Formula; Space group; System; Method; Remark; Result
amorphous SiO2 with 4.1 OH per nm²; -; "reaction [C4H10O3P]* + Ru(dmbd)(CO)3 → [C4H10O3P]Ru(dmbd)(CO)2* + CO (Ru(dmbd)(CO)3 = tricarbonyl(2,3-dimethylbutadiene)ruthenium) at a full inhibitor layer of butylphosphonic acid (bound by BuPO3H2 + OH* → PC4H10O3* + H2O; 3.4 per nm²), 1.45 nm² cell"; rev-vdW-DF2//r2SCAN+rVV10; "not checked against measurements; one patch of a glass that a learned potential made; the slab has a lower form"; "reaction energy (from the separated reactants to the adsorbed products) 0.81 eV; reaction energy (from the separated reactants to the separated products) 0.96 eV"
polar o-Hf0.5Zr0.5O2 with 6.25% of the cations replaced by Y and 1.56% of the O sites left vacant as compensation; -; in-plane cell vectors of the polar phase's (111) plane scaled by +3% biaxial strain, own orientation of lowest energy, one special quasi-random Hf15Zr15Y2O63 cell; r2SCAN+rVV10; -; "effective coordination number of Y 6.4; mean bond length of Y 2.282 Å; effective coordination number of Hf 6.5; mean bond length of Hf 2.141 Å; effective coordination number of Zr 6.3; mean bond length of Zr 2.146 Å"
monoclinic HfO2; P21/c; C on O's site, on the O site with 3 Hf neighbours at a mean 2.08 Å, net spin 1 μB at charge +3 and 0 μB at charge +2; DFT-HSE06; "it has rearranged away from the named sites; one charge is never the lowest (negative U); the spin is unsure; such values missed their lab check"; emission width at 0 K (electron capture at charge +3) 0.53 eV
loss of one H atom from adsorbed CH3C(O)CHCHCHC to the Ru(0001) surface, leaving CH3C(O)CHCCHC* and H*; -; -; harmonic transition-state theory on optB88-vdW//rev-vdW-DF2; the same calculation in rev-vdW-DF2 missed its lab check on barriers; "log10 of the forward rate constant in s⁻¹ (200 °C) 10.5; log10 of the forward rate constant in s⁻¹ (300 °C) 11.0; log10 of the forward rate constant in s⁻¹ (400 °C) 11.4; log10 of the backward rate constant in s⁻¹ (300 °C, per site at unit coverages) 8.0"